rev-vdW-DF2 predicts that a single Rh-for-Si substitution in the terminating Ni/Si plane of NiSi(111) (c > a > b cell setting, Rh does not stay on the site when relaxed) (remark: a host atom moved far off its site) has a height of Rh above the clean surface's top atoms of -0.67 Å, a displacement of Rh from the lattice site of 0.98 Å, a distance from Rh to the nearest Si of 2.28 Å, a distance from Rh to the nearest Ni of 2.53 Å, a Bader charge of Rh of -0.73 e and a largest displacement of a host atom of 1.47 Å.